Simulation summary

| Formula | Case | Method | ⟨d(Si–O)⟩ over 2 O neighbors of the defect Si [Å] | ⟨d(F–Y)⟩ over 2 Y neighbors of the defect F [Å] |
|---|---|---|---|---|
| bixbyite Y2O3 | defect pair of a substitutional fluorine impurity at the oxygen site and a substitutional silicon impurity at the yttrium site (F_O–Si_Y), defect charge -1, C1 point symmetry | PBEsol at r²SCAN's lattice | 1.728 | 2.206 |